DFT results

formula; symmetry; case; theory; remark; result
HfO2; Pca21; F on O's site next to F on O's site, charge -1, spin 1/2, on the O site with 3 Hf at a mean 2.10 Å and the O site with 4 Hf at a mean 2.18 Å, about C1 symmetry, nucleus: Hf with 6 O at 2.09 to 2.26 Å, 3.19 Å from the atom with the most spin; r2SCAN on HSE06 geometries; "this charge is never the stable one; the electron may be partly the host's own"; net spin on the atom (in its Voronoi cell) 0.177 electrons
4H-silicon carbide; No. 186; pair made of substitutional P on the Si site and substitutional vanadium on the Si site, 4H polytype, charge +1, spin 1/2, on the quasi-cubic site of Si and the quasi-cubic site of Si, about C1 symmetry, nucleus: V with 4 C at 1.95 to 2.00 Å, part of the defect and with the most spin; HSE06; -; "net spin on the atom (in its Voronoi cell) 1.019 electrons; net s spin on the atom (in its PAW sphere) 0.009 electrons; net d spin on the atom (in its PAW sphere) 0.992 electrons"